Computed values

| Compound | Space group | Theory | Remark | Result |
|---|---|---|---|---|
| KNaCeF6 | P-3 | r2SCAN | - | E(VB) − E(VB−1) 0.00 eV |
| Fr2NiF5 | P4/mmm | r2SCAN+U | - | occupation n_3d per Ni atom 7.9; occupied Ni 3d band centre relative to the VBM -2.76 eV; occupation n_2p per F atom 5.7; occupied F 2p band centre relative to the VBM -2.03 eV |
| TlPt(PO4)2 | R-3 | r2SCAN | - | total spin magnetization with SOC 0.72 μB per formula unit |
| MnSi4P4 | P1 | r2SCAN | metallic, and in good metals electrons carry most of the heat | ratio of bulk to shear moduli (K/G) 1.31; longitudinal wave velocity 8.30 km s⁻¹; transverse sound velocity 5.11 km s⁻¹; average sound velocity 5.64 km s⁻¹; Debye temperature (Θ_D) 661 K; minimum lattice thermal conductivity 1.6 W/(m K) |